Computed values

MnCo (Pm3̄m) (+1.2% (110) biaxial strain) was studied in r2SCAN meta-GGA, where its electronic DOS in a window of about ±0.2 eV centered on the Fermi energy equals 0.768 states/eV per atom, its average band velocity magnitude at E_F equals 3.545 10⁵ m/s, its spin polarization P close to the Fermi level equals 82.26 %, its largest on-site spin moment equals 3.104 μB, its total energy per atom referenced to zero strain equals 4.009 meV/atom and its mean in-plane stress (negative in compression) equals 4.588 GPa.
Within r2SCAN+D3(BJ), HfRu3N4 (Pm-3m) is found to have an electronic DOS in a window of about ±0.2 eV centered on the Fermi energy of 0.606 states/eV per atom, a spin polarization P close to the Fermi level of -61.59 % and a largest on-site spin moment of 0.782 μB.